Calculated properties

crystal; space group; system; method; result
AlAg4Mg3; R-3m; neutral Al on the Ag site (AlAg) (next to 6 Ag, 1 Al and 7 Mg), 32-atom supercell; r²SCAN+D3(BJ); density of states within about 0.4 eV of the Fermi level 0.236 states/eV per atom
MgZrRuRh; P4mm; neutral Ru-on-Mg antisite, 32-atom cell; r2SCAN; "mean outward shift of the defect site's first shell of neighbours -0.029 Å; largest shift of a host atom 0.086 Å"
Zn2Co2Cr; I4/mmm; neutral Co on the Cr site (CoCr), 25-atom supercell; LDA; density of states within about 0.4 eV of the Fermi level 0.819 states/eV per atom
B2 CoAl; Pm-3m; -; WC; density of states within about 0.4 eV of the Fermi level 0.475 states/eV per atom